Computed values

r2SCAN + dilute-defect thermodynamics gives Al4Ca in I4/mmm (0.2 atomic percent excess aluminum) (remark: this method missed its lab check on diffusion in compounds; a lower path may exist) an effective E_a of diffusion by the Ca vacancy mechanism at 300 °C, basal plane, sum of formation and migration energies of 2.82 eV, an effective activation energy for diffusion in the basal plane via the Al antisite-vacancy pair at 300 °C (formation + migration) of 1.84 eV, an effective E_a of diffusion by the divacancy mechanism at 300 °C, basal plane, sum of formation and migration energies of 2.50 eV and a Q_eff (E_f + E_m) for diffusion via Ca interstitials, ⊥ c, 300 °C of 6.01 eV.
PBEsol + dilute-defect thermodynamics gives CaSi2 in R-3m (0.2 atomic percent excess calcium) (remark: the same calculation in r2SCAN missed its lab check on diffusion in compounds; a lower path may exist) an E_a,eff for V_Ca-mediated diffusion along [001] at 300 °C (formation + migration) of 7.80 eV, an E_a,eff for V_Si-mediated diffusion along [001] at 300 °C (formation + migration) of 4.63 eV, a total effective activation energy along c for diffusion by vacancy pairs (divacancies) at 300 °C, formation plus migration of 6.13 eV and a Q_eff (Ca interstitial, ∥ c, 300 °C), formation plus migration of 4.90 eV.